When the N(i) defect in β-gallium oxide (No. 12) (in its lowest form at each charge) is calculated with HSE06 (remark: the supercell may bias an open shell's anisotropy; not checked against measurements), the P_min (q = +1, E_F at VBM), lowest principal value of the elastic dipole tensor P_ij (P > 0 for expansion) is 8.8 eV, the second-largest principal value of the elastic dipole tensor P_ij at q = +1 with the Fermi level at the valence band edge (positive sign for expansion) is 10.6 eV and the elastic dipole tensor, max. principal value (q = +1, E_F at VBM, > 0 for expansion) is 20.9 eV. We ran r2SCAN on the C(O)–C(O) center in monoclinic zirconia (No. 14) (in its lowest form at each charge) (remark: not checked against measurements) and found that its lowest eigenvalue of the elastic dipole tensor in charge state 0 (positive for lattice expansion) is 2.1 eV, its intermediate principal elastic dipole component, charge 0 (sign convention: positive = expansive) is 8.4 eV and its maximum eigenvalue of the elastic dipole tensor P_ij for q = 0 (positive = expansive) is 19.8 eV. When the Ge(i) defect in IGZO (No. 10) (with its cations ordered, in the lowest form on its migration path) is calculated with PBEsol (remark: a rival form or path lies close; not checked against measurements), the P_min (q = +2, E_F at VBM), lowest principal value of the elastic dipole tensor P_ij (P > 0 for expansion) is 18.6 eV, the second-largest principal value of the elastic dipole tensor P_ij at q = +2 with the Fermi level at the valence band edge (positive sign for expansion) is 21.1 eV and the elastic dipole tensor, max. principal value (q = +2, E_F at VBM, > 0 for expansion) is 43.1 eV. When C on O's site next to C on O's site in bixbyite In2O3 (Ia-3) (in its lowest form at each charge) is calculated with r2SCAN (remark: not checked against measurements), the P_min (q = +2, E_F at VBM), lowest principal value of the elastic dipole tensor P_ij (P > 0 for expansion) is 5.5 eV, the second-largest principal value of the elastic dipole tensor P_ij at q = +2 with the Fermi level at the valence band edge (positive sign for expansion) is 10.9 eV and the elastic dipole tensor, max. principal value (q = +2, E_F at VBM, > 0 for expansion) is 16.5 eV. We ran r2SCAN on the B(Si)–V(Si) center in 4H-silicon carbide (No. 186) (in the lowest form on its migration path) (remark: a rival form or path lies close; the supercell may bias an open shell's anisotropy; not checked against measurements) and found that its lowest eigenvalue of the elastic dipole tensor in charge state 0 (positive for lattice expansion) is -35.7 eV, its intermediate principal elastic dipole component, charge 0 (sign convention: positive = expansive) is -14.9 eV and its maximum eigenvalue of the elastic dipole tensor P_ij for q = 0 (positive = expansive) is -6.5 eV. When the Pt(Ga) defect in alpha-gallium nitride (in its lowest form at each charge) is calculated with r2SCAN (remark: not checked against measurements), the lowest eigenvalue of the elastic dipole tensor in charge state 0 (positive for lattice expansion) is 7.1 eV, the intermediate principal elastic dipole component, charge 0 (sign convention: positive = expansive) is 7.1 eV and the maximum eigenvalue of the elastic dipole tensor P_ij for q = 0 (positive = expansive) is 8.5 eV. We ran HSE06 on the Sr(Hf) defect in ordered Hf0.5Zr0.5O2 (No. 7) (an ordered alloy, in its lowest form at each charge) (remark: not checked against measurements) and found that its P_min (q = -2, E_F at VBM), lowest principal value of the elastic dipole tensor P_ij (P > 0 for expansion) is 13.9 eV, its second-largest principal value of the elastic dipole tensor P_ij at q = -2 with the Fermi level at the valence band edge (positive sign for expansion) is 21.0 eV and its elastic dipole tensor, max. principal value (q = -2, E_F at VBM, > 0 for expansion) is 26.7 eV. When the Cr(Hf) defect in monoclinic hafnium oxide (No. 14) (in its lowest form at each charge) is calculated with HSE06 (remark: the supercell may bias an open shell's anisotropy; not checked against measurements), the P_min (q = -1, E_F at VBM), lowest principal value of the elastic dipole tensor P_ij (P > 0 for expansion) is -10.1 eV, the second-largest principal value of the elastic dipole tensor P_ij at q = -1 with the Fermi level at the valence band edge (positive sign for expansion) is -3.8 eV and the elastic dipole tensor, max. principal value (q = -1, E_F at VBM, > 0 for expansion) is 1.1 eV. When the Au(Al) defect in α-alumina (No. 167) (in its lowest form at each charge) is calculated with HSE06 (remark: the supercell may bias an open shell's anisotropy; not checked against measurements), the P_min (q = -1, E_F at VBM), lowest principal value of the elastic dipole tensor P_ij (P > 0 for expansion) is 13.3 eV, the second-largest principal value of the elastic dipole tensor P_ij at q = -1 with the Fermi level at the valence band edge (positive sign for expansion) is 23.8 eV and the elastic dipole tensor, max. principal value (q = -1, E_F at VBM, > 0 for expansion) is 29.4 eV. We ran DD-r2SCAN on the Hg(C) defect in carbon (No. 227) (in its lowest form at each charge) (remark: the spin is unsure) and found that its lowest eigenvalue of the elastic dipole tensor in charge state 0 (positive for lattice expansion) is 43.8 eV, its intermediate principal elastic dipole component, charge 0 (sign convention: positive = expansive) is 44.2 eV and its maximum eigenvalue of the elastic dipole tensor P_ij for q = 0 (positive = expansive) is 60.0 eV. When the S(i) defect in wurtzite aluminum nitride (No. 186) (in the lowest form on its migration path) is calculated with HSE06 (remark: not checked against measurements), the lowest eigenvalue of the elastic dipole tensor in charge state 0 (positive for lattice expansion) is 21.4 eV, the intermediate principal elastic dipole component, charge 0 (sign convention: positive = expansive) is 21.6 eV and the maximum eigenvalue of the elastic dipole tensor P_ij for q = 0 (positive = expansive) is 31.7 eV. We ran r2SCAN on interstitial Au in alpha-quartz SiO2 (P3221) (in its lowest form at each charge) (remark: the supercell may bias an open shell's anisotropy; not checked against measurements) and found that its P_min (q = +2, E_F at VBM), lowest principal value of the elastic dipole tensor P_ij (P > 0 for expansion) is -0.3 eV, its second-largest principal value of the elastic dipole tensor P_ij at q = +2 with the Fermi level at the valence band edge (positive sign for expansion) is 1.5 eV and its elastic dipole tensor, max. principal value (q = +2, E_F at VBM, > 0 for expansion) is 6.1 eV.